Simulation summary

amorphous indium hafnium zinc oxide (In0.57Hf0.25Zn0.18O1.535); r2SCAN+rVV10 (remark: a learned potential made the glass; this method failed its lab check; its conductivities tend to be low); Allen–Feldman thermal conductivity κ_AF at T = 600 K 0.890 W/m-K
amorphous hafnium scandium oxide (Hf0.51Sc0.49O1.755); r2SCAN+rVV10 (remark: a learned potential made the glass; this method failed its lab check; its conductivities tend to be low); Allen–Feldman thermal conductivity κ_AF at T = 600 K 1.09 W/m-K
amorphous Ge-Se-Te (44 at.% Se and 12 at.% Te, balance Ge); r2SCAN+rVV10 (remark: a learned potential made the glass; this method failed its lab check; its conductivities tend to be low); Allen–Feldman thermal conductivity κ_AF at T = 100 K 0.156 W/m-K; Allen–Feldman thermal conductivity κ_AF at T = 150 K 0.166 W/m-K; Allen–Feldman thermal conductivity κ_AF at T = 200 K 0.170 W/m-K; Allen–Feldman thermal conductivity κ_AF at T = 250 K 0.173 W/m-K; Allen–Feldman thermal conductivity κ_AF at T = 400 K 0.175 W/m-K; Allen–Feldman thermal conductivity κ_AF at T = 500 K 0.176 W/m-K
amorphous La50Ti50 oxide; r2SCAN+rVV10 (remark: a learned potential made the glass; this method failed its lab check; its conductivities tend to be low); Allen–Feldman thermal conductivity κ_AF at T = 100 K 0.406 W/m-K; Allen–Feldman thermal conductivity κ_AF at T = 150 K 0.555 W/m-K; Allen–Feldman thermal conductivity κ_AF at T = 200 K 0.664 W/m-K; Allen–Feldman thermal conductivity κ_AF at T = 250 K 0.742 W/m-K; Allen–Feldman thermal conductivity κ_AF at T = 400 K 0.867 W/m-K; Allen–Feldman thermal conductivity κ_AF at T = 500 K 0.905 W/m-K
amorphous niobium titanium aluminum silicon oxide (Nb0.62Ti0.2Al0.11Si0.07O2.255); r2SCAN+rVV10 (remark: a learned potential made the glass; this method failed its lab check; its conductivities tend to be low); Allen–Feldman thermal conductivity κ_AF at T = 100 K 0.433 W/m-K; Allen–Feldman thermal conductivity κ_AF at T = 150 K 0.602 W/m-K; Allen–Feldman thermal conductivity κ_AF at T = 200 K 0.723 W/m-K; Allen–Feldman thermal conductivity κ_AF at T = 250 K 0.812 W/m-K; Allen–Feldman thermal conductivity κ_AF at T = 400 K 0.965 W/m-K; Allen–Feldman thermal conductivity κ_AF at T = 500 K 1.02 W/m-K
amorphous Se-Sb-As-Ge (13 at.% Sb, 6 at.% As and 6 at.% Ge, balance Se); r2SCAN+rVV10 (remark: a learned potential made the glass; this method failed its lab check; its conductivities tend to be low); Allen–Feldman thermal conductivity κ_AF at T = 600 K 0.141 W/m-K
amorphous Si58Zn33Sr9 oxide; r2SCAN+rVV10 (remark: a learned potential made the glass; this method failed its lab check; its conductivities tend to be low); Allen–Feldman thermal conductivity κ_AF at T = 600 K 0.752 W/m-K
amorphous AlSiScON (26.1 at.% Al, 10.9 at.% Si, 6.5 at.% Sc, 28.3 at.% O and 28.3 at.% N); r2SCAN+rVV10 (remark: a learned potential made the glass; this method failed its lab check; its conductivities tend to be low); Allen–Feldman thermal conductivity κ_AF at T = 100 K 0.511 W/m-K; Allen–Feldman thermal conductivity κ_AF at T = 150 K 0.806 W/m-K; Allen–Feldman thermal conductivity κ_AF at T = 200 K 1.03 W/m-K; Allen–Feldman thermal conductivity κ_AF at T = 250 K 1.19 W/m-K; Allen–Feldman thermal conductivity κ_AF at T = 400 K 1.46 W/m-K; Allen–Feldman thermal conductivity κ_AF at T = 500 K 1.55 W/m-K
amorphous C:H (33 at.% H, 2.654 g/cc); r2SCAN+rVV10 (remark: a learned potential made the glass; the glass is under strong stress; this method failed its lab check; its conductivities tend to be low); Allen–Feldman thermal conductivity κ_AF at T = 600 K 2.75 W/m-K
amorphous S-Te-Ge-Sb (23 at.% Te, 20 at.% Ge and 7 at.% Sb, balance S); r2SCAN+rVV10 (remark: a learned potential made the glass; this method failed its lab check; its conductivities tend to be low); Allen–Feldman thermal conductivity κ_AF at T = 100 K 0.131 W/m-K; Allen–Feldman thermal conductivity κ_AF at T = 150 K 0.142 W/m-K; Allen–Feldman thermal conductivity κ_AF at T = 200 K 0.148 W/m-K; Allen–Feldman thermal conductivity κ_AF at T = 250 K 0.152 W/m-K; Allen–Feldman thermal conductivity κ_AF at T = 400 K 0.156 W/m-K; Allen–Feldman thermal conductivity κ_AF at T = 500 K 0.157 W/m-K
amorphous In84Sn16 oxide; r2SCAN+rVV10 (remark: a learned potential made the glass; this method failed its lab check; its conductivities tend to be low); Allen–Feldman thermal conductivity κ_AF at T = 600 K 0.911 W/m-K
amorphous Ge-Te-In (40 at.% Te and 13 at.% In, balance Ge); r2SCAN+rVV10 (remark: a learned potential made the glass; this method failed its lab check; its conductivities tend to be low); Allen–Feldman thermal conductivity κ_AF at T = 600 K 0.174 W/m-K
amorphous silicon boron phosphorus oxide (Si0.44B0.37P0.19O1.91); r2SCAN+rVV10 (remark: a learned potential made the glass; this method failed its lab check; its conductivities tend to be low); Allen–Feldman thermal conductivity κ_AF at T = 600 K 0.851 W/m-K
amorphous Al73Ge27 oxide; r2SCAN+rVV10 (remark: a learned potential made the glass; this method failed its lab check; its conductivities tend to be low); Allen–Feldman thermal conductivity κ_AF at T = 600 K 1.44 W/m-K
amorphous Si82Al10Ba8 oxynitride with 69% N; r2SCAN+rVV10 (remark: a learned potential made the glass; this method failed its lab check; its conductivities tend to be low); Allen–Feldman thermal conductivity κ_AF at T = 100 K 0.397 W/m-K; Allen–Feldman thermal conductivity κ_AF at T = 150 K 0.640 W/m-K; Allen–Feldman thermal conductivity κ_AF at T = 200 K 0.827 W/m-K; Allen–Feldman thermal conductivity κ_AF at T = 250 K 0.968 W/m-K; Allen–Feldman thermal conductivity κ_AF at T = 400 K 1.22 W/m-K; Allen–Feldman thermal conductivity κ_AF at T = 500 K 1.30 W/m-K
amorphous hafnium niobium yttrium silicon oxide (Hf0.36Nb0.29Y0.29Si0.06O2); r2SCAN+rVV10 (remark: a learned potential made the glass; this method failed its lab check; its conductivities tend to be low); Allen–Feldman thermal conductivity κ_AF at T = 600 K 0.958 W/m-K